First-principles data

Crystal	Space group	Method	Remark	Result
1T-SiTe₂	-	r2SCAN	doubtful	density of states within about 0.2 eV of the Fermi level 0.399 states/eV per atom
AgInC4P2N2	Cmm2	HSE06	-	calculated smallest direct gap 4.359 eV
CaBi2O4	C2/m	EV93	-	calculated band gap 2.91 eV
AgNbSe₃	Cmcm, orthorhombic	HSE06	-	energy of formation -0.66 eV per atom